Simulation summary

Task: estimate the hybrid DFT (HSE06) result for the (010) surface plane of orthorhombic TiBi2 in Fddd (film 7.6 angstroms in thickness).
Answer: work function 4.2 eV

Q: What does DFT-PBEsol give for Se substituting for Si in α-quartz SiO2 in P3221 (1 in 9)?
A: The computed widest gap near the Fermi level is 4.057 eV and the computed gap between filled and empty levels is 4.057 eV.
In experiments on undoped SiO2 (hexagonal, P3121), the band gap is 8.9 eV (direct).